formula & symmetry & system & functional & remark & result \\
\hline
pristine ruthenium (0001) substrate & - & C atom (bonded to 3 H and O) of intact adsorbed MeOH, adsorbed at a surface density of 0.99 × 10¹⁴ per cm² & RPBE ΔSCF on r2SCAN+rVV10 geometries & not checked against measurements & core-level C 1s binding-energy shift (relative to C bonded to 3 H and O in gaseous MeOH, after adding the adsorbate-free surface's work function) -1.41 eV \\
α-cristobalite SiO2(101) with 4.9 single Si-OH groups per nm² & - & reaction O-H* + SiMe3Cl → O-SiMe2Cl* + CH4 (first ligand exchange), 1.63 nm² supercell & transition-state theory on rev-vdW-DF2//r2SCAN+rVV10 & r2SCAN+rVV10 missed its lab check on barriers; a lower path may exist; other bonds change too & log10 of the reaction rate per free site in s⁻¹ from the gas at 1 Torr and 100 °C -18.2; log10 of the reaction rate per free site in s⁻¹ from the gas at 1 Torr and 200 °C -14.2; log10 of the reaction rate per free site in s⁻¹ from the gas at 1 Torr and 300 °C -11.7; log10 of the reaction rate per free site in s⁻¹ from the gas at 1 Torr and 400 °C -9.8; log10 of the surface reaction rate constant in s⁻¹, starting from the adsorbed state, at 100 °C -12.4; log10 of the surface reaction rate constant in s⁻¹, starting from the adsorbed state, at 200 °C -7.2 \\
InGaZnO4 with an amorphous structure & - & O atom (bonded to 3 In and 1 Ga at 1.89 to 2.50 Å), defect-free quenched configuration #7 & r²SCAN & such values missed their lab check; a learned potential made the glass & ¹⁷O NMR quadrupolar coupling parameter C_Q -4.04 MHz; electric-field-gradient (EFG) asymmetry η 0.75 \\
Hf-doped wurtzite Al0.75Sc0.25N with Hf on 6.25% of cation sites and charge-compensating vacancies on 2.08% of cation sites & - & (0001) film, in-plane biaxial strain -1%, a single quasi-random Al32Sc12Hf3N48 configuration & r²SCAN & the same calculation in r2SCAN+rVV10 missed its lab check & high-frequency dielectric constant perpendicular to the c axis 4.95; ε∞ (E ∥ c) 5.23 \\
Ta(NMe2)5 adsorbed on hydroxylated monoclinic HfO2(-111), with 2.3 terminal OH, 2.3 bridging OH and 2.3 H2O per nm² & - & associative (non-dissociative) adsorption at 0.76 nm⁻² & r2SCAN+rVV10 & - & surface deformation energy 0.33 eV; adsorbate distortion energy 0.30 eV; interaction energy between the deformed adsorbate and the deformed surface -1.57 eV; ΔEc,nl on adsorption (nonlocal dispersion term) -0.77 eV \\
splitting of chemisorbed AlH(CH3)F into adsorbed Al(CH3)F and a hydrogen adatom on Al-terminated Al3Ta(110) & - & - & harmonic transition-state theory on RPBE//rev-vdW-DF2 & - & log10 kf(200 °C) in s⁻¹ 7.5; log10 kf(300 °C) in s⁻¹ 8.6; log10 kf(400 °C) in s⁻¹ 9.5; log₁₀ of the surface reaction probability per collision from the gas phase at 300 °C 0.0 \\
cyclo[C(CHC)CHCHCHCH](ads) on Mo(110) & - & - & optB88-vdW//rev-vdW-DF2 & the same calculation in rev-vdW-DF2 missed its lab check & formation energy (reference species: CH4(g), H2(g)) 5.42 eV \\
diamond cubic Si & Fd-3m & complex of substitutional Ag and interstitial H, defect charge +1, electron spin 1/2, point symmetry ~C1 & r2SCAN on HSE06 geometries & - & total net spin on silver atoms 0.12 electrons; total net spin on hydrogen atoms 0.02 electrons; total net spin on silicon atoms 0.85 electrons \\
gas-phase formation of MoO(SiCl3)Cl3 and SiCl4 from MoOCl4 and Si2Cl6 by silylation & - & - & transition-state theory with Eckart tunneling on ωB97M-V//ωB97X-D3(BJ) & not checked against measurements & log₁₀[k∞(100 °C)/(cm³ molec⁻¹ s⁻¹)] -42.5; log₁₀[k∞(200 °C)/(cm³ molec⁻¹ s⁻¹)] -36.9; log₁₀[k∞(300 °C)/(cm³ molec⁻¹ s⁻¹)] -33.2; log₁₀[k∞(400 °C)/(cm³ molec⁻¹ s⁻¹)] -30.5 \\
*WBr3 → *WBr2 + *Br on t-WSi2(112) (tetragonal phase, Si-terminated) & - & - & optB88-vdW//rev-vdW-DF2 & the same calculation in rev-vdW-DF2 missed its lab check & reaction barrier measured from the adsorbed reactant 0.18 eV \\
W in place of one Ti atom 1.1 Å below the Si/Ti-terminated Ti5Si3(0001) surface & - & - & BEEF-vdW on rescaled rev-vdW-DF2 geometries & the same calculation in rev-vdW-DF2 missed its lab check on pure metals & substitution energy of W for Ti relative to bulk W and bulk Ti 0.57 eV \\
gaseous W(CO)(NH3)⁻ & - & quartet, anion of: ammine(carbonyl)tungsten & B2GP-PLYP-D3(BJ)//ωB97X-D3(BJ) & the doublet is spin-contaminated, so the true gap may differ much & change in electronic energy from quartet to doublet 0.03 eV \\